Computed values

Within r2SCAN, RuW2B2 (space group P4/mbm) is found to have a cell parameter a of 5.568 Å and a unit-cell parameter c of 3.611 Å.